Calculated properties

Q: What does r²SCAN give for gallium nitride covered by a-MgZrO3 (remark: a learned potential made the glass)?
A: The density of the dielectric is 4.39 g/cm³ and the optical dielectric constant of the insulator is 3.79.

Task: estimate the r2SCAN+rVV10 with HSE06 band edges result for the lanthanum oxyiodide/cadmium iodide vdW heterojunction (remark: this method failed a lab check: barrier for holes).
Answer: barrier height for holes going from CdI2 to LaOI 0.321 eV

Q: What does r2SCAN+rVV10 give for Fm-3m Au(111) on P-3m1 CaMg2As2(10-11), fit 3?
A: The smallest cross-interface atomic separation is 2.57 Å and the interface dipole is 1.97 eV.

Task: estimate the r2SCAN+rVV10 result for P4mm PbTiO3(100) on P-4m2 InGaP2(100) [zincblende (110)].
Answer: interface separation energy 0.801 J/m², smallest cross-interface atomic separation 2.20 Å and interface dipole -0.308 eV